- amorphous InGaZnO4 (cooled at 3 K/ps), O atom (bonded to 1 In, 1 Ga and 2 Zn at 1.83 to 2.31 Å), defect-free, quenched sample 7: LAK on r²SCAN geometries (remark: such values missed their lab check; a learned potential made the glass) ¹⁷O C_Q 2.83 MHz